Computed values

r2SCAN+rVV10 predicts that WBSe3 in P-3m1 has a heat of formation of -0.5 eV atom⁻¹.

r2SCAN+U gives Lu2Cu2O5 in Pna2_1 a heat of formation of -2.5 eV atom⁻¹.

DFT (r2SCAN) gives Ag2GaBTe4 in I-4 a heat of formation of -0.1 eV atom⁻¹.

r2SCAN+U gives Cu2TiTa3O11 in Cc a heat of formation of -2.6 eV atom⁻¹.

DFT (PBEsol) gives Cr2GaB in P63/mmc a heat of formation of -0.1 eV atom⁻¹.

DFT (r2SCAN) predicts that Na6AgF12 in P-1 has a heat of formation of -2.1 eV atom⁻¹.

hybrid DFT (HSE06) predicts that BeTiGe3O9 in C2/m has a heat of formation of -2.2 eV atom⁻¹.

DFT (r2SCAN) predicts that CaFeN4 in P-1 has a heat of formation of -0.2 eV atom⁻¹.

r2SCAN+rVV10 gives LuBO3 in Cmcm a heat of formation of -3.4 eV atom⁻¹.

DFT (r2SCAN) predicts that MgAl2SiF12 in R-3 has a heat of formation of -3.6 eV atom⁻¹.

r2SCAN+rVV10 gives Nb5GaSn2 in I4/mcm a heat of formation of -0.3 eV atom⁻¹.

rev-vdW-DF2 gives PdS2Cl6 in P-1 a heat of formation of -0.4 eV atom⁻¹.

DFT (r2SCAN) gives NbMoN in P4/mmm a heat of formation of -0.8 eV atom⁻¹.

DFT (r2SCAN) predicts that K14Mg13ZnH16F26 in P-42m has a heat of formation of -2.3 eV atom⁻¹.

hybrid DFT (HSE06) predicts that Cs3CuSn4 in Pmmn has a heat of formation of -0.3 eV atom⁻¹.

hybrid DFT (HSE06) gives ZnRuS4 in P2_1/c a heat of formation of -0.6 eV atom⁻¹.

DFT (r2SCAN) predicts that TiIr in Cmmm has a heat of formation of -1.0 eV atom⁻¹.

DFT (r2SCAN) predicts that Al4Si3N8 in P3m1 has a heat of formation of -1.2 eV atom⁻¹.

r2SCANh predicts that Bi3TaO7 in Cmcm has a heat of formation of -1.8 eV atom⁻¹.

hybrid DFT (HSE06) predicts that B3O3N in R32 has a heat of formation of -2.1 eV atom⁻¹.

DFT (r2SCAN) gives Zn3HfTaN5 in P2_1 a heat of formation of -0.9 eV atom⁻¹.

DFT (r2SCAN) gives KNa2Pb3Mg3In3Se12 in P2/m a heat of formation of -1.0 eV atom⁻¹.

r2SCAN+rVV10 gives ordered Mg0.5Zn0.5Te in P3m1 a heat of formation of -0.7 eV atom⁻¹.

DFT (r2SCAN) predicts that C1b MnCoSb has a heat of formation of -0.1 eV atom⁻¹.